Computed values

Within r²SCAN, Ag4GaAl7 (P-3m1) is found to have an absorption cross section per particle volume (C_abs/V) for a small sphere immersed in water, 400 to 700 nm of 7.5 μm²/μm³ and an absorption cross section per particle volume (C_abs/V) for a small sphere immersed in water, 700 to 1350 nm of 1.6 μm²/μm³.
Within r²SCAN, La2FeN2 (I4/mmm, #139) is found to have a principal EFG component Vzz at the N site of -0.56 ×10²¹ V/m², an asymmetry parameter of the electric field gradient at N of 0.00, a modulus of the nitrogen nuclear quadrupole coupling e²Qq/h of 0.274 MHz and a max. NQR freq. (N) of 0.206 MHz.
CaAg2P2 (I4/mmm, #139) was studied in r²SCAN, where its average Bader volume of Ca equals 14.0 Å^3, its average Bader volume of Ag equals 18.8 Å^3 and its average Bader volume of P equals 21.9 Å^3.
Cu2BeGeTe4 (I-4, #82) was studied in r2SCAN+rVV10, where its B/G equals 1.91, its longitudinal wave speed cL equals 4.14 km s⁻¹, its transverse elastic wave velocity vt equals 2.30 km s⁻¹, its average speed of sound equals 2.56 km s⁻¹, its θD equals 260 K and its minimum lattice thermal conductivity κ_min equals 0.57 W m-1 K-1.
Within r2SCAN+rVV10, Cs4AtCl3 (Cmmm, #65) is found to have a me* along a of 0.38 m_e, an electron effective mass along [010] of 0.39 m_e and a me* along c of 0.39 m_e.
L12 HfAl3 (Pm-3m) was studied in r²SCAN, where its CIELAB lightness L* equals 74, its a* (CIELAB colour) equals 2, its b* value equals -4 and its C* equals 4.
Cs2RbSrF5 (Immm, #71) was studied in HSE06, where its theoretical min. direct gap equals 7.16 eV and its bandgap calculated with spin–orbit coupling (SOC) equals 7.12 eV.
Ba2SrSnN (P4/mmm, #123) was studied in r2SCAN+rVV10, where its E_form equals -0.75 eV per atom.